Calculated properties

Crystal & Symmetry & Case & Theory & Remark & Result & measured \\
\hline
cesium palladium iodide (Cs₂PdI₆) & I4/mmm, no. 139 & (100) surface, film thickness 18.5 Å & DFT-PBEsol & - & calculated bandgap 0.5 eV & - \\
ordered In$_{0.5}$Ga$_{0.5}$N & - & (11$\bar{2}$0)-oriented slab, roughly 8 angstroms thick, using the ordered phase's crystallographic axes, outermost indium atoms replaced by yttrium & DFT (LDA) & - & average distance from each atom to its closest neighbor 1.958 Å; geometric thickness (center to center of the outermost atoms) 7.208 Å; nearest-neighbor distance between a substituted site and the rest of the film 2.149 Å & - \\
Ni$_{2}$Cu$_{2}$Al$_{3}$ & C2/m & - & DFT-PBE & - & density of electronic states g(E) within roughly 0.2 eV on either side of the Fermi level 0.395 states/eV per atom & - \\
ZrP$_{2}$ & Pnma & - & optB88-vdW & - & density of electronic states g(E) within roughly 0.4 eV on either side of the Fermi level 0.172 states/eV per atom & - \\
K2Se & I4/mmm & neutral Se-on-K antisite, under +1.5% of biaxial strain in the (001) plane, 24-atom cell & DFT-PBEsol & - & cell spin magnetic moment 1 μ_B; maximum site-projected spin moment 0.260 μ_B & - \\
Ge$_{2}$Sb$_{2}$Te$_{5}$ & Cm & (010) slab, d$_{slab}$ = 6.0 Å & optB88-vdW & - & ionization potential 4.6 eV & - \\
In3GaSb4 & Cm & (010) surface, 11.5 Å film & DFT-PBE & - & surface energy γ 0.4 J/m^2 & - \\
TaNbMo$_{2}$Se$_{8}$ & Pmm2 & - & optB88-vdW & - & ΔH$_{f}$ -0.7 eV atom⁻¹ & - \\
InAlO$_{3}$ & R32 & indium-site germanium, sublattice concentration 1/8 & DFT-PBE & - & calculated largest gap near E$_{F}$ 2.243 eV; calculated HOMO-LUMO energy gap ΔE$_{HL}$ 0.000 eV & - \\
Si$_{2}$GeO$_{6}$ & C2 & - & DFT-PBEsol & doubtful & average distance between Ge and its 4 nearest neighbours 1.741 Å & - \\
BiSbSTe$_{2}$ & R3m & freestanding sheet, 1L & PBE+D3(BJ) & - & cleavage energy 0.5 J/m^2 & - \\
MgSn$_{5}$O$_{6}$ & Pmm2 & freestanding sheet, 1L & PBE+D3(BJ) & - & cleavage energy 0.5 J/m^2 & - \\
Zn$_{2}$Sn$_{3}$O$_{8}$ & P6$_{3}$mc & zinc-site bismuth (6-fold site), sublattice concentration 1/4 & DFT-PBEsol & doubtful & energy of substitution 1.4 eV & - \\
In$_{2}$GaAl$_{3}$Sb$_{6}$ & Cm & - & mBJ & - & calculated bandgap 1.0 eV & - \\
ordered Zr$_{0.5}$Ti$_{0.5}$O$_{2}$ & C2 & - & SevenNet-l3i5+D3(BJ) (machine-learned potential) & - & V/N 13 Å³ per atom & - \\
PdCoIr$_{2}$Si$_{8}$ & Cmmm & iridium-site iron, sublattice concentration 1/4 & AM05 & doubtful: it includes the strain energy of another functional's geometry & energy of substitution 0.5 eV & - \\
HfTiW2O8 & P1 & - & MACE-MPA-0 (machine-learned potential) & - & V/N 11 Å³ per atom & - \\
Li2In2SeS3 & C2 & - & DFT-r2SCAN & - & calculated largest gap near E$_{F}$ 2.499 eV; calculated HOMO-LUMO energy gap ΔE$_{HL}$ 2.499 eV & - \\
ordered Hf$_{0.25}$Zr$_{0.75}$O$_{2}$ & P$\bar{4}$m2 & zirconium-site lanthanum (site 1 of 2), doped with 8.33% lanthanum & PW91 & doubtful & cell spin magnetic moment 1 μ_B & - \\
SnGeSi$_{10}$ & Cm & neutral silicon vacancy (site 2 of 6), 36-atom supercell & DFT-PBE & doubtful & cell spin magnetic moment 0.248 μ_B; maximum site-projected spin moment 0.041 μ_B & - \\
WFeCo$_{2}$P$_{2}$ & Pmn2$_{1}$ & - & MACE-MPA-0 (machine-learned potential) & - & K$_{0}$ 209 GPa & - \\
GeSi15 & Cm & neutral Si vacancy (site 12 of 15), 48-atom cell & DFT-r2SCAN & - & mean radial displacement of the defect's first coordination shell (positive outward) -0.197 Å; maximum atomic displacement in the host lattice 0.451 Å & - \\
Zr3NbC4 & R-3m & (11-20) surface, 8.2 Å film & DFT-PBE & - & average distance from each atom to its closest neighbor 2.212 Å; film thickness (nucleus to nucleus) 6.495 Å; shortest interatomic distance 2.085 Å & - \\
Si & - & (110) slab, slab thickness 13.6 Å, H-passivated & DFT-HSE06 & - & calculated bandgap 1.6 eV & bulk Si (cubic, Fd-3m): band gap 1.12 eV (298 K) \\
rutile SnO2 & P42/mnm & (110) surface, 10.1 Å film & RPBE & - & EA 6.2 eV & SnO2 (P42/mnm): electron affinity 4.8 eV \\
MgZnTe2 & R3m & Ga substituting for Zn (site 1 of 2), 1 in 8 & PET-OMat-S (machine-learned potential) & - & energy of substitution 0.8 eV & - \\
TaNbN2 & P-6m2 & (11-20) surface, 7.4 Å film & PET-OMat-S (machine-learned potential) & - & surface energy γ 2.2 J/m^2 & - \\
marcasite-type CrSb$_{2}$ & - & (001) slab, d$_{slab}$ = 4.7 Å & DFT-PBE & not the ground state & density of electronic states g(E) within roughly 0.2 eV on either side of the Fermi level 0.451 states/eV per atom; spin polarisation near the Fermi level 44.96 %; maximum site-projected spin moment 4.127 μ_B & - \\
corundum-type In$_{2}$O$_{3}$ & - & (10$\bar{1}$1) slab, d$_{slab}$ = 9.2 Å & SevenNet-0 (machine-learned potential) & - & surface energy γ 1.3 J/m^2 & - \\
FePt$_{2}$Hg & P4/mmm & - & DFT-PBE & - & speed of sound (longitudinal, polycrystalline) 3.589 km s⁻¹; polycrystalline transverse sound velocity 1.584 km s⁻¹; elastic-constant Debye temperature T$_{D}$ 210.8 K & - \\
monoclinic ZrO2 & P21/c & (001) surface, 10.4 Å film & DFT-PBE & - & ionization potential 7.0 eV & - \\
Mo$_{2}$S$_{2}$SeTe & P3m1 & neutral molybdenum vacancy (next to 3 S and 3 Te), 24-atom supercell, referenced to the pure elements & DFT (LDA) & doubtful: it includes the strain energy of another functional's geometry & E$_{f}$ 3.8 eV & - \\